First-principles data

Formula	Space group	System	Theory	Lattice constant a [Å]	Lattice constant c [Å]	Density [g/cm³]	Mean distance to the nearest neighbour [Å]	Shortest distance from Ni to its first shell of neighbours [Å]	Longest distance from Ni to its first shell of neighbours [Å]
Al₁₀MoNi	#149	under biaxial strain of -0.5% in the (0001) plane	PBE	4.852	8.972	3.854	2.751	2.736	2.801